First-principles data

1. amorphous Al2O3 with 7.2 F atoms/nm², surface Al atom (bonded to 4 O and F, and to F of the adsorbate; 1.8 Å below the adsorbate-free surface's top heavy atom) beside intact adsorbed NF3, coverage 0.90 × 10¹⁴ cm⁻²: r2SCAN ΔSCF on r2SCAN+rVV10 geometries (remark: its lab check passed, but had no case like this; one small patch, and a learned potential made the glass; the surface is metastable, as it has a lower form; partly dissociated, with a bond stretched by over 18%; at best metastable, as a reacted form is lower) Al 2p3/2 binding energy shift relative to the substrate peak 0.89 eV, Al 2p3/2 CLS in the initial-state approximation, relative to the substrate peak 0.68 eV, final-state (screening) contribution to the Al 2p3/2 binding energy shift from the substrate line 0.21 eV